Calculated properties

hydrogen interstitial (H_i) in a-In-Ga-Zn-O with In:Ga:Zn = 2:1:2, number of atoms: 161, sample index: 4, Fermi level: CBM, reference: ½H₂; HSE06 (relaxed in HSE06) (remark: a learned potential made the glass; not checked against measurements; includes a lasting rearrangement of the glass); formation energy at the most stable site (charge -1, as a hydroxyl beside two trapped electrons): 0.09 eV
OH-terminated a-MoO₃ (4.1 OH/nm²) as a model for molybdenum native oxide, H2O adsorbed on a full inhibitor layer of (dimethylamino)trimethylsilane (bound by SiMe3(NMe2) + H* → SiC3H9* + C2H7N; 2.7 per nm²), simulation cell cross-section 1.46 nm²; transition-state theory on optB88-vdW//r²SCAN+rVV10 (remark: r2SCAN+rVV10 missed its lab check on layers' densities and losses; one patch of a glass that a learned potential made); Arrhenius activation energy of molecular desorption (250 °C): 0.30 eV; log10 of the rate constant of molecular desorption in s⁻¹ (150 °C): 12.1; log10 of the rate constant of molecular desorption in s⁻¹ (250 °C): 12.8